{"compound": "clean (100) surface of TiN", "system": "reaction [C6H6N]* + WOCl4 → Cl* + [C6H6N]WOCl3 at a full inhibitor layer of aniline (bound by aniline → C6H6N* + ½ H2; 4.5 per nm²), 1.78 nm² supercell", "method": "rev-vdW-DF2//r2SCAN+rVV10", "remark": "not checked against measurements; other bonds change too", "overall reaction energy, separated reactants to separated products [eV]": 0.42}